First-principles data

Task: estimate the r2SCAN ΔSCF on r2SCAN+rVV10 geometries result for a C atom (bonded to 2 H and 2 C; one of 2 alike) of intact adsorbed BuOH on amorphous Al2O3 with 7.2 OH per nm² (coverage 0.90 per nm²) (remark: not checked against measurements; one small patch, and a learned potential made the glass; the surface is metastable, as it has a lower form).
Answer: core-level C 1s binding-energy shift (relative to C bonded to 2 H and 2 C in gaseous BuOH, 1.52 and 1.52 Å from its heavy neighbours) -0.02 eV, initial-state part of the C 1s shift (relative to C bonded to 2 H and 2 C in gaseous BuOH, 1.52 and 1.52 Å from its heavy neighbours) 0.86 eV and final-state (screening) part of the C 1s shift (relative to C bonded to 2 H and 2 C in gaseous BuOH, 1.52 and 1.52 Å from its heavy neighbours) -0.88 eV